First-principles data

When RbLi6OsO6 (rubidium lithium osmium oxide) (R-3m) is calculated with r2SCAN, the NN Li–O separation is 1.93 angstrom, the NN Os–O separation is 2.00 angstrom and the NN Rb–Li separation is 2.96 angstrom. When CaMnF5 (calcium manganese fluoride) (P21/c) is calculated with HSE06, the calculated Eg^dir is 3.96 eV. When Rb4AmF10 (rubidium americium fluoride) (C2/m) is calculated with HSE06, the calculated bandgap energy is 2.53 eV. We ran r2SCAN+rVV10 on β-SnS (Cmcm) and found that its Sn 5s orbital occupancy per atom is 1.8, its VBM-referenced center of mass of the occupied Sn 5s partial DOS is -5.98 eV, its Sn 5p orbital occupancy per atom is 1.7, its S 3p orbital occupancy per atom is 4.6 and its VBM-referenced center of mass of the occupied S 3p partial DOS is -3.47 eV. We ran HSE06 on NaPb2InCl6 (R3) and found that its calculated bandgap energy is 3.42 eV. When Sr5Al5Bi intermetallic (P-6m2) is calculated with r2SCAN, the ε2^inter(0.5 eV) is 28, the ε2^inter(0.75 eV) is 23, the ε2^inter(1 eV) is 31, the ε2^inter(1.25 eV) is 29, the ε2^inter(1.5 eV) is 28 and the ε2^inter(2 eV) is 18. When Sr2B5O9(OH) (P21/c) is calculated with r2SCAN, the average electron effective mass is 0.72 m_e. When C8H32Mg2N2O24 (P-1) is calculated with r2SCAN+rVV10, the density of states effective mass for electrons is 15 m_e, the NC (300 K) is 1.5e+21 per cm³, the CB1–CB2 separation is 0.68 eV, the effective mass of holes is 21 m_e, the hole DOS effective mass is 9.9 m_e and the valence band effective density of states Nv at 300 K is 7.8e+20 per cm³. We ran r2SCAN+rVV10 on C12H8CuMo3N4O11 (P-1) and found that its O 2p orbital occupancy per atom is 4.7, its VBM-referenced center of mass of the occupied O 2p partial DOS is -3.27 eV, its N 2p orbital occupancy per atom is 3.3, its VBM-referenced center of mass of the occupied N 2p partial DOS is -4.82 eV, its H 1s orbital occupancy per atom is 0.7 and its VBM-referenced center of mass of the occupied H 1s partial DOS is -6.37 eV. When Y2AlSn (P21/m) is calculated with r2SCAN, the average Bader volume of Y is 18.6 Å^3, the average Bader volume of Al is 28.9 Å^3 and the average Bader volume of Sn is 39.5 Å^3. When VSb4O12 (P1) is calculated with r2SCAN+U, the site-projected magnetic moment of V is 0.78 Bohr magnetons. When HfTi4Ta intermetallic (C2/m) is calculated with r2SCAN, the net magnetization is 0.00 μB per atom.